DFT results

| Formula | Symmetry | Functional | Result |
|---|---|---|---|
| Sc4AsTe3 | Cmmm | r²SCAN | elastic stiffness constant C11 122 GPa; elastic stiffness constant C12 29.1 GPa; elastic stiffness constant C13 62.4 GPa; elastic stiffness constant C22 150 GPa; elastic stiffness constant C23 28.9 GPa; elastic stiffness constant C33 124 GPa |
| hexagonal Y₃Ge₃Si₂ | P6̄2m, hexagonal | r²SCAN | elastic stiffness constant C11 131 GPa; elastic stiffness constant C12 48.2 GPa; elastic stiffness constant C13 52.8 GPa; elastic stiffness constant C33 155 GPa; elastic stiffness constant C44 63.3 GPa |
| monoclinic Y₅ZrN₆ | C2/m, monoclinic | r²SCAN | elastic stiffness constant C11 368 GPa; elastic stiffness constant C12 92.4 GPa; elastic stiffness constant C13 93.4 GPa; elastic stiffness constant C22 367 GPa; elastic stiffness constant C23 93.1 GPa; elastic stiffness constant C33 368 GPa |
| monoclinic Sr₃Au₄P₂ | C2/m, monoclinic | r²SCAN | elastic stiffness constant C11 100 GPa; elastic stiffness constant C12 47.8 GPa; elastic stiffness constant C13 46.0 GPa; elastic stiffness constant C22 150 GPa; elastic stiffness constant C23 50.3 GPa; elastic stiffness constant C33 104 GPa |
| RuO(SO4) | C2/c | r²SCAN | elastic stiffness constant C44 52.8 GPa; elastic stiffness constant C55 146 GPa; elastic stiffness constant C66 38.3 GPa; elastic stiffness constant C15 59.7 GPa; elastic stiffness constant C25 -16.4 GPa; elastic stiffness constant C35 -70.6 GPa |
| rhombohedral Y₄PdCu₂Zn | R3̄m, rhombohedral | r²SCAN | elastic stiffness constant C11 125 GPa; elastic stiffness constant C12 54.1 GPa; elastic stiffness constant C13 52.1 GPa; elastic stiffness constant C33 126 GPa; elastic stiffness constant C44 36.2 GPa; elastic stiffness constant C14 -0.3 GPa |
| tetragonal Sr₅Ga₂As | I4/mcm, tetragonal | r²SCAN | elastic stiffness constant C11 52.3 GPa; elastic stiffness constant C12 17.6 GPa; elastic stiffness constant C13 22.9 GPa; elastic stiffness constant C33 36.2 GPa; elastic stiffness constant C44 20.0 GPa; elastic stiffness constant C66 23.6 GPa |
| orthorhombic ZrTi₂Te | Cmcm, orthorhombic | r²SCAN | elastic stiffness constant C11 177 GPa; elastic stiffness constant C12 69.9 GPa; elastic stiffness constant C13 98.7 GPa; elastic stiffness constant C22 237 GPa; elastic stiffness constant C23 83.4 GPa; elastic stiffness constant C33 172 GPa |